Simulation summary

According to r2SCAN, a missing Ga atom neighboring a H interstitial defect in GaAs (charge -2, C3v symmetry, local vibrational mode: the 2nd highest of 2, a bend or wag of H across its bond to As, 2-fold degenerate) has a Δω_harm (H→D at the defect) of -146.2 cm-1 and a harmonic frequency ratio r = ω(H)/ω(D) for deuterium substitution of the defect's hydrogen of 1.382.

According to DD-PBE0 on HSE06 geometries, As on N's site next to Mn on Ga's site in wurtzite GaN (space group P63mc) (charge +1, spin 3/2, about Cs symmetry, nucleus: Mn with 3 N at 1.89 to 1.90 Å and 1 As at 2.28 Å, part of the defect and with the most spin) (remark: not checked against measurements) has a CQ(⁵⁵Mn) of -74.1 MHz.

At the r²SCAN+rVV10 level, the band of the bend of OH bonded to Si (mixed with the Si-O stretch of OH bonded to Si; motion of the slab's own bonds; 5 modes per cell) at the reacting site after the step O-MoOCl3* + NH3 → O-MoOCl2(NH2)* + HCl (earlier: MoOCl4 binds at O-H and loses Cl as HCl) on alpha-cristobalite SiO2 (101) surface carrying 4.9 × 10¹⁴ single silanols/cm² (1.6 nm² supercell) (remark: such values missed their lab check in r2SCAN+rVV10; the product may have lower forms) shows an ω_harm (intensity-weighted mean) of 980 cm-1.

At the PW6B95-D3(BJ)//ωB97X-D3(BJ) level, the insertion reaction SnCl2 + SiCl2 → Sn(SiCl3)Cl in the gas phase shows a heat of reaction ΔH at 298 K of -104.7 kJ mol⁻¹.